Computed values

Crystal	Symmetry	System	Functional	Remark	Result
NiO	-	(001) film, about 8 Å thick	DFT (PBEsol)	not the ground state	density of states N(E) averaged over approximately E_F ± 0.2 eV 0.718 states/eV per atom; spin polarization ratio near the Fermi energy -7.94 %; maximum site-projected spin moment 1.371 μ_B
TiAs₂ (010) surface	Pnnm, #58	film thickness 3.3 Å	DFT (PBEsol)	doubtful	density of states N(E) averaged over approximately E_F ± 0.2 eV 0.542 states/eV per atom
Nb₃W	Fm-3m, #225	-	DFT (PBE)	-	density of states N(E) averaged over approximately E_F ± 0.2 eV 1.101 states/eV per atom; mean carrier speed at the Fermi energy 5.708 10⁵ m/s
TiNiGe₂ (100) surface	Pmn2₁, #31	film thickness 7.7 Å	DFT (LDA)	-	density of states N(E) averaged over approximately E_F ± 0.2 eV 0.633 states/eV per atom